Simulation summary

manganese phosphorus trisulfide in C2/m, #12, neutral P monovacancy (V_P), phosphorus-rich environment by r2SCAN+rVV10 => unrelaxed defect formation energy 6.08 eV, change in net magnetisation 3 μ_B
Mg2CrRh5B2 in P4/mbm, neutral Mg vacancy, Mg-rich by r2SCAN meta-GGA => unrelaxed defect formation energy 3.24 eV, change in net magnetisation 0.0 μ_B
K2Ru(SO4)2·6H2O in P2_1/c, #14, neutral O monovacancy (V_O), Wyckoff 4e, x = 0.32, y = 0.57, z = 0.51, oxygen-rich growth conditions by r2SCAN meta-GGA => unrelaxed defect formation energy 6.62 eV, change in net magnetisation 0.0 μ_B
cesium difluorophosphate in Pnma, #62, neutral F monovacancy (V_F), 4c position, (x, y, z) = (0.48, 0.25, 0.95), fluorine-rich environment by r2SCAN meta-GGA => unrelaxed defect formation energy 5.43 eV, change in net magnetisation 1 μ_B
La3O6Y in Ia-3, #206, neutral Y monovacancy (V_Y), yttrium-rich environment by r2SCAN meta-GGA => unrelaxed defect formation energy 15.48 eV, change in net magnetisation 1 μ_B
V4SiC2 in Cmcm, neutral V vacancy, site 4c at 0 0.42 0.25, V-rich by r2SCAN meta-GGA => unrelaxed defect formation energy 3.09 eV, change in net magnetisation 0.0 μ_B
LaY7O12 in C2/c, neutral Y vacancy, site 4e at 0 0.22 0.25, Y-rich by r2SCAN meta-GGA => unrelaxed defect formation energy 15.69 eV, change in net magnetisation 1 μ_B
Gd6IrO12 in R-3, #148, neutral Ir monovacancy (V_Ir), iridium-rich environment by r2SCAN meta-GGA => unrelaxed defect formation energy 12.24 eV, change in net magnetisation 1 μ_B
AlO4Ru in P2_1/c, #14, neutral O monovacancy (V_O), Wyckoff 4e, x = 0.15, y = 0.2, z = 0.35, oxygen-rich growth conditions by r2SCAN meta-GGA => unrelaxed defect formation energy 4.34 eV, change in net magnetisation 1.9 μ_B
AgGdMg in P-62m, #189, neutral Ag monovacancy (V_Ag), Wyckoff position 2d (1/3, 2/3, 0.5), Ag-rich conditions by r2SCAN meta-GGA => unrelaxed defect formation energy 1.23 eV, change in net magnetisation 0.0 μ_B
C5N3Zr8 in R-3m, #166, neutral Zr monovacancy (V_Zr), 6c position, (x, y, z) = (0, 0, 0.25), zirconium-rich environment by r2SCAN meta-GGA => unrelaxed defect formation energy 7.02 eV, change in net magnetisation 0.0 μ_B
pyrochlore gadolinium stannate, neutral O monovacancy (V_O), at (0.41, 0.12, 0.12), Wyckoff 48f, μ_O at the O-rich limit by r2SCAN meta-GGA => unrelaxed defect formation energy 5.24 eV, change in net magnetisation 0.0 μ_B